the gas-phase reaction SnMe2(NMe2)2 → SnMe2(NMe2) + NMe2 was studied in PBE0-D3(BJ) (remark: not checked against measurements), where its BDE_298 equals 234.7 kJ/mol and its ΔS of reaction at T = 298 K and p = 1 bar equals 190 J/(mol K).
Within ωB97M(2)//PBE0-D3(BJ), the gas-phase reaction Zr(NMe2)3(Me-amd) → Zr(NMe2)3 + Me-amd (Me-amd: N,N'-dimethylacetamidinato) (remark: not checked against measurements) is found to have a BDE_298 of 452.6 kJ/mol.
Within ωB97M(2)//PBE0-D3(BJ), the gas-phase reaction PMe2(NHtBu) → PMe2 + NHtBu (remark: not checked against measurements) is found to have a BDE_298 of 325.4 kJ/mol.
Within ωB97M(2)//PBE0-D3(BJ), the gas-phase reaction NbCl4(OEt) → NbCl4 + OEt (remark: not checked against measurements) is found to have a BDE_298 of 333.3 kJ/mol.
Within PBE0-D3(BJ), the gas-phase reaction Ru(PhEt)(dmbd) → Ru(dmbd) + PhEt (PhEt: ethylbenzene, dmbd: 2,3-dimethylbutadiene) (remark: not checked against measurements) is found to have a BDE_298 of 302.4 kJ/mol and a ΔS of reaction at T = 298 K and p = 1 bar of 210 J/(mol K).
Within PBE0-D3(BJ), the gas-phase reaction MgMeCl → MgCl + Me (remark: not checked against measurements) is found to have a BDE_298 of 254.8 kJ/mol and a ΔS of reaction at T = 298 K and p = 1 bar of 140 J/(mol K).
Within CCSD(T)//PBE0-D3(BJ), the gas-phase reaction Pt(vtms)(CO)3 → Pt(CO)3 + SiMe3(vinyl) (vtms: vinyltrimethylsilane) (remark: not checked against measurements) is found to have a BDE_298 of 40.1 kJ/mol.
Within ωB97M(2)//PBE0-D3(BJ), the gas-phase reaction NF2Cl → NF2 + Cl (remark: not checked against measurements) is found to have a BDE_298 of 144.2 kJ/mol.
the gas-phase reaction Rh(MeCp)(CO)2 → Rh(MeCp)(CO) + CO was studied in ωB97M-V//PBE0-D3(BJ) (remark: not checked against measurements; a ground state's spin is unsure), where its BDE_298 equals 207.0 kJ/mol, its reaction Gibbs free energy at 298 K and 1 bar equals 161 kJ/mol, its reaction Gibbs free energy at 500 K and 1 bar equals 129 kJ/mol and its reaction Gibbs free energy at 700 K and 1 bar equals 97 kJ/mol.
Within ωB97M(2)//PBE0-D3(BJ), the gas-phase reaction HfCl3(OiPr) → HfCl3 + OiPr (remark: not checked against measurements) is found to have a BDE_298 of 529.0 kJ/mol.
Within PBE0-D3(BJ), the gas-phase reaction Rh(hfac)(CO)2 → Rh(CO)2 + hfac (hfac: hexafluoroacetylacetonato) (remark: not checked against measurements) is found to have a BDE_298 of 422.3 kJ/mol and a ΔS of reaction at T = 298 K and p = 1 bar of 231 J/(mol K).
Within PBE0-D3(BJ), the gas-phase reaction Ga(tBu)Cl2 → GaCl2 + tBu (remark: not checked against measurements) is found to have a BDE_298 of 255.4 kJ/mol and a ΔS of reaction at T = 298 K and p = 1 bar of 186 J/(mol K).
the gas-phase reaction GeMe3(NHMe) → GeMe3 + NHMe was studied in PBE0-D3(BJ) (remark: not checked against measurements), where its BDE_298 equals 326.0 kJ/mol and its ΔS of reaction at T = 298 K and p = 1 bar equals 170 J/(mol K).
the gas-phase reaction FeCpI(CO)2 → FeCp(CO)2 + I was studied in PBE0-D3(BJ), where its BDE_298 equals 188.4 kJ/mol and its ΔS of reaction at T = 298 K and p = 1 bar equals 143 J/(mol K).
the gas-phase reaction SbMe2(SiH3) → SbMe2 + SiH3 was studied in PBE0-D3(BJ), where its BDE_298 equals 240.1 kJ/mol and its ΔS of reaction at T = 298 K and p = 1 bar equals 154 J/(mol K).
Within PBE0-D3(BJ), the gas-phase reaction ZnMe(GeH3) → ZnMe + GeH3 is found to have a BDE_298 of 275.0 kJ/mol and a ΔS of reaction at T = 298 K and p = 1 bar of 145 J/(mol K).
Within r²SCAN-D4//PBE0-D3(BJ), the gas-phase reaction AlF2Cl → AlF2 + Cl (remark: not checked against measurements) is found to have a BDE_298 of 477.6 kJ/mol.
Within r²SCAN-D4//PBE0-D3(BJ), the gas-phase reaction Al(GeH3)Cl2 → AlCl2 + GeH3 (remark: not checked against measurements) is found to have a BDE_298 of 269.3 kJ/mol.
Within r²SCAN-D4//PBE0-D3(BJ), the gas-phase reaction BH2(NEt2) → BH2 + NEt2 (remark: not checked against measurements) is found to have a BDE_298 of 515.4 kJ/mol.
Within ωB97M-V//PBE0-D3(BJ), the gas-phase reaction Mo(PF3)3 → Mo(PF3)2 + PF3 (remark: this method missed its lab check; a ground state's spin is unsure) is found to have a BDE_298 of 243.4 kJ/mol, a reaction Gibbs free energy at 298 K and 1 bar of 181 kJ/mol, a reaction Gibbs free energy at 500 K and 1 bar of 136 kJ/mol and a reaction Gibbs free energy at 700 K and 1 bar of 92 kJ/mol.
the gas-phase reaction TeHEt → TeH + Et was studied in PBE0-D3(BJ) (remark: spin-orbit coupling is treated only roughly), where its BDE_298 equals 208.5 kJ/mol and its ΔS of reaction at T = 298 K and p = 1 bar equals 153 J/(mol K).
the gas-phase reaction Sn(iPr)(NMe2)3 → Sn(NMe2)3 + iPr was studied in PBE0-D3(BJ), where its BDE_298 equals 210.3 kJ/mol and its ΔS of reaction at T = 298 K and p = 1 bar equals 198 J/(mol K).
the gas-phase reaction SnH3(OMe) → SnH2(OMe) + H was studied in CCSD(T)//PBE0-D3(BJ), where its BDE_298 equals 313.5 kJ/mol.
the gas-phase reaction ZrCl3(OtBu) → ZrCl2(OtBu) + Cl was studied in ωB97M(2)//PBE0-D3(BJ) (remark: not checked against measurements), where its BDE_298 equals 485.7 kJ/mol.